Simulation summary

1. ZrTaMoIr (space group F-43m): r²SCAN bulk modulus 230 GPa
2. ErAuIn (space group P-62m): r²SCAN nearest neighbours (Au–In) 2.81 Å, nearest neighbours (Er–Au) 3.05 Å
3. Pd6CuAg2 (space group Fmmm): r²SCAN width of hyperbolic range 0.00 eV, mean interband ε2 from 800 to 2500 nm 37
4. plutonium tetrabromide (space group C2/c): r2SCAN+rVV10 shifted to the HSE06 gap calculated onset above band gap 0.08 eV, onset of direct absorption at 10 per μm 1.89 eV, direct absorption at 589 nm 7.5 per μm, efficiency of an ideal solar cell 0.5 μm thick by direct absorption 29.0 %
5. Na3Tl2InO6 (space group C2/m): r²SCAN shear modulus 49.7 GPa, Young's modulus 127 GPa, Poisson ratio 0.27, density 7.28 g/cm³, hydrostatic bulk modulus 90.4 GPa, universal anisotropy index 0.41
6. RbNa2ScBr6 (space group R3): r2SCAN+rVV10 hole mass (in the ab plane) 9.3 m_e, hole mass (along c) 13 m_e
7. Pt5In (space group Cmmm): r²SCAN resistivity times mean free path along worst axis 13.0 ×10⁻¹⁶ Ω m²
8. CuGaGeTe4 (space group I-4): r2SCAN+rVV10 electron density of states mass 0.43 m_e, effective density of conduction states at 300 K 7.1e+18 per cm³, distance to the next conduction band 0.62 eV, hole mass 0.38 m_e, hole density of states mass 0.98 m_e, effective density of valence states at 300 K 2.4e+19 per cm³
9. Ni2RhPt (space group P4/mmm): r²SCAN volume 12.8 Å³/atom
10. Ti2Ni9Pt (space group P4/mmm): r²SCAN field gradient Vzz (Ti) 0.04 ×10²¹ V/m²
11. Ba2La4CuPtO10 (space group Cmmm): r²SCAN bulk modulus 124 GPa
12. Na2Ag3Br8 (space group C2/m): HSE06 calculated band gap 0.00 eV